Simulation summary

Task: estimate the r²SCAN result for Mg₄Nb₄FeRu₃Ni₄ (space group P-43m).
Answer: DOS within ~0.4 eV of EF 0.727 states/eV per atom and energy of mixing ΔE_mix (reference states: MgNbRuNi and MgNbFeNi, both in space group F-43m) 2.824 meV atom⁻¹

Q: What does HSE06+D3(BJ) give for a sheet of In₈Te₂Se₃S₃ (space group Cm) (2L)?
A: The computed bandgap is 1.67 eV.

Q: What does GGA-PBEsol give for SnGe₂SiSe₇S (space group P1)?
A: The bulk modulus is 18 GPa.

Task: estimate the r²SCAN result for neutral N at an interstitial site (Nᵢ) in Pt₅CuP (space group P4/mmm) (28-atom supercell).
Answer: DOS within ~0.4 eV of EF 0.558 states/eV per atom

Task: estimate the SCAN result for a (010)-oriented AcLaS₄ surface (space group Cm) (film thickness 5.2 Å).
Answer: conduction band minimum below the vacuum level 2.40 eV

Task: estimate the r2SCAN+SOC result for a (111)-oriented Ti₃In surface (space group Pm-3m) (film thickness 11.9 Å).
Answer: surface energy γ 1.78 J/m²

Q: What does GGA-PBEsol give for Pt-site Fe (FePt) in PtNiAl₂ (space group I-4m2) (1 of 9 replaced)?
A: The energy of substitution is 1.83 eV.

Task: estimate the r²SCAN result for Ga-site Ge (GeGa) in TlGaO₂ (space group C2/m) (1 of 6 replaced).
Answer: length of lattice vector a 10.47 Å, b lattice parameter 3.355 Å and mean dopant–neighbour distance over the 5 closest atoms 1.858 Å